| crystal | symmetry | case | method | cell volume per atom [Å³/atom] |
|---|---|---|---|---|
| hexagonal WV2CrN4 | #187 | 18% unlike-species pairs, P-6m2 ordering | PBEsol | 8.7 |